Calculated properties

We ran HISS on Al₂AgCuCo₄ (space group #65) (+4.5% (001) biaxial strain, out-of-plane dimension fixed) (remark: doubtful: the run may have ended in a false, metastable or unconverged electronic or spin state) and found that its net spin moment is 0.95 μB per atom.

When Ba2SeH2 (space group I4/mmm) (+1% biaxial strain in the (100) plane, other dimensions held) is calculated with r2SCAN, the E(ε) − E(0) is 1.360 meV atom⁻¹ and the average in-plane stress (σ_xx + σ_yy)/2 (tensile > 0) is 0.877 GPa.